Crystal	Symmetry	Functional	Result
HfLiZn	P-6m2	PBEsol	energy of formation 0.03 eV per atom
SnGe12Si3	P3m1, no. 156	SCAN	volume 23.0 Å³ per atom
MnFe2Al3	Cmmm, no. 65	mBEEF	net moment 1.13 μB per atom
Ag5Sn	R32, no. 155	MACE-MPA-0 (machine-learned potential)	volume 19.0 Å³ per atom